DFT results

According to GGA-PBEsol, ScBi₃O₄Se₂ in Amm2 (remark: doubtful: the cell and its end members may not have kept one structure) has a mixing enthalpy with respect to I4/mmm Bi₂O₂Se and I4/mmm Sc₂O₂Se of 28.52 meV/atom.